Computed values

Q: What does transition-state theory on optB88-vdW//r2SCAN+rVV10 (no better than guessing on published processes) give for the initial uptake of Mo(C6H6)2 with no inhibitor on (2×1)-reconstructed Si(100) with each dimer atom capped by a single H compared with amorphous SiO₂ bearing 4.1 OH/nm² (precursor at 10 Pa) (remark: r2SCAN+rVV10 missed its lab check on sticking probabilities; first steps on ideal surfaces, not a film's selectivity; one patch of a glass that a learned potential made; the limits are for a further step that takes 1 s or no time; the slab has a lower form; this approach missed its lab check on selectivity; uptake on H-terminated Si is rough; uptake on SiO2 may be too low)?
A: The lower-bound log10 uptake selectivity (rate on H-terminated Si over rate on SiO₂) at 150 °C is -13.7, the lower-bound log10 uptake selectivity (rate on H-terminated Si over rate on SiO₂) at 250 °C is -11.2, the lower-bound log10 uptake selectivity (rate on H-terminated Si over rate on SiO₂) at 350 °C is -9.3, the log₁₀ of the H-terminated Si to SiO₂ uptake-rate ratio at 150 °C (upper limit) is -10.3, the log₁₀ of the H-terminated Si to SiO₂ uptake-rate ratio at 250 °C (upper limit) is -5.5 and the log₁₀ of the H-terminated Si to SiO₂ uptake-rate ratio at 350 °C (upper limit) is -2.2.